Computed values

Task: estimate the r²SCAN result for orthorhombic VReCo2Si2 (vanadium rhenium cobalt silicide) [Imm2].
Answer: shear modulus 173.5 GPa and Young's modulus of elasticity 433 GPa

Task: estimate the r²SCAN result for Hf2BI [P63/mmc].
Answer: shear modulus 65.9 GPa and Young's modulus of elasticity 159 GPa

Q: What does PBE give for rhombohedral intermetallic SmRu2 [R-3m]?
A: The shear modulus is 32.6 GPa and the Young's modulus of elasticity is 91 GPa.

Task: estimate the r2SCAN+rVV10 result for orthorhombic BaAg2SnSe4 (barium silver tin selenide) [I222].
Answer: shear modulus 15 GPa and Young's modulus of elasticity 40 GPa

Q: What does r2SCAN+rVV10 give for monoclinic RbMn2AlO6 (rubidium manganese aluminum oxide) [C2/m]?
A: The shear modulus is 41 GPa and the Young's modulus of elasticity is 105 GPa.

Q: What does PBE give for orthorhombic FeSbS [Fdd2] (treated as non-magnetic)?
A: The shear modulus is 93 GPa and the Young's modulus of elasticity is 222 GPa.

Q: What does r²SCAN give for hexagonal KPtAs (potassium platinum arsenide) [P63/mmc] (treated as non-magnetic)?
A: The shear modulus is 18 GPa and the Young's modulus of elasticity is 48 GPa.

Q: What does r²SCAN give for orthorhombic Ba4Cu2InVO10 [Fmm2]?
A: The shear modulus is 46 GPa and the Young's modulus of elasticity is 120 GPa.